Computed values

Formula  Space group  System  Functional  Result  experimental value
Sc6AsS4  Cmcm  -  r2SCAN meta-GGA  S 3p electron count per atom (filled states) 4.7; centre of gravity of the occupied S 3p states with respect to the Fermi energy -5.54 eV  -
C13H10Cl2O3  P-1, #2  -  r²SCAN with spin–orbit coupling  valence-band spin splitting Δv 0.00 meV; valence-band spin-splitting strength αv 0.00 eV Å; CB spin splitting 0.00 meV; coefficient α of the linear-in-k spin splitting in the conduction band 0.00 eV Å  -
Zn2TeS  P-4m2, #115  -  HSE06 hybrid DFT  calculated E_gap 1.91 eV  ZnS0.5Te0.5 (alloy): band gap 2.36 eV
Zn2Cu2Sc  P21/m, #11  -  r2SCAN meta-GGA  ε2^inter(3 eV) 11; ε2^inter(5 eV) 8.4  -
CeGdZn2As2O2  P4mm  -  HSE06 hybrid DFT  calculated E_gap 1.50 eV  -
HgSn2Bi2  P4/mbm  -  r²SCAN+rVV10  Hg 5d partial density of states at the Fermi level per eV per Hg atom 0.009; Sn 5s partial density of states at the Fermi level per eV per Sn atom 0.087; Sn 5p partial density of states at the Fermi level per eV per Sn atom 0.33; Bi 6s partial density of states at the Fermi level per eV per Bi atom 0.031; Bi 6p partial density of states at the Fermi level per eV per Bi atom 0.55  -
Sn2ZnAu2  P21/m, #11  -  r2SCAN meta-GGA  400–700 nm absorption cross section per volume of a sphere in water in the small-particle limit 10 μm²/μm³; 700–1350 nm absorption cross section per volume of a sphere in water in the small-particle limit 1.9 μm²/μm³  -
IrMgGd2O6  P21/c, #14  Gd-155 Moessbauer spectrometry  r2SCAN meta-GGA  δ(Gd) relative to the SmPd3 source 0.54 mm/s; Mössbauer quadrupole coupling of gadolinium -5.64 mm/s; Gd-site Vzz -12.8 ×10²¹ V/m²; EFG asymmetry parameter η at the Gd site 0.29  -
In2CsCl3  Pmc21, #26  -  HSE06 hybrid DFT  calculated E_gap 2.27 eV  -
ZrAg3I2Cl6  C2/m, #12  -  r²SCAN+rVV10  nearest-neighbour Zr–Cl distance 2.46 Å; nearest-neighbour Ag–I distance 2.76 Å  -
Ca2RhIrGa  Imm2  -  r2SCAN meta-GGA  formation enthalpy -0.64 eV atom⁻¹  -
AlAgLi2  F-43m, #216  -  r2SCAN meta-GGA  ε2^inter(0.5 eV) 33; ε2^inter(0.75 eV) 24; ε2^inter(1 eV) 9.0; ε2^inter(1.25 eV) 4.5; ε2^inter(1.5 eV) 2.7; ε2^inter(2 eV) 1.3  -
GaMoTaC  P-6m2, #187  -  r2SCAN meta-GGA  average interband contribution to Im(ε) in the 800–2500 nm range 37  -
MnK3Cl7  P4/mbm, #127  -  r²SCAN+U+rVV10  average spin moment per Mn atom including induced moments 3 μB  -
LiNbO3-type ZnPbO3  -  -  r2SCAN meta-GGA  energy separation ΔE to the next valence band 0.00 eV  -
Ag2MgBa2  P4/mbm, #127  -  r2SCAN meta-GGA  Ba 5d partial density of states at the Fermi level per eV per Ba atom 1.12; Ag 4d partial density of states at the Fermi level per eV per Ag atom 0.026  -
GdNi2O4  Fd-3m  -  r²SCAN+U  volume dependence of the magnetic moment, ∂ln m/∂ln V 0.21; hydrostatic bulk modulus 161 GPa  -
C13H18O2S5  C2/c  -  r²SCAN+rVV10  me*[010] 3.0 m_e; effective electron mass in the c direction 3.8 m_e  -
C10H8Br4CdN2  P21/c, #14  -  HSE06 hybrid DFT  calculated E_gap 4.27 eV  -
SnZn4Ba2Si3  P-4m2, #115  -  r2SCAN meta-GGA  ε2^inter(3 eV) 21; ε2^inter(5 eV) 7.0  -
SrPd4CuSb2  R-3m  -  r2SCAN meta-GGA  ε2^inter(3 eV) 7.1; ε2^inter(5 eV) 5.7  -
C14 Mg2Ho  -  -  r2SCAN meta-GGA  average partial charge on holmium by Bader partitioning 0.88 e  -
Mg3In6Ga2  I4/mmm  -  r2SCAN meta-GGA  average partial charge on magnesium by Bader partitioning 1.48 e; average partial charge on indium by Bader partitioning -0.43 e; average partial charge on gallium by Bader partitioning -0.94 e  -
Au7Y3Si4  C2/m, #12  -  r2SCAN meta-GGA  nearest-neighbour Au–Si distance 2.47 Å; nearest-neighbour Y–Si distance 3.06 Å  -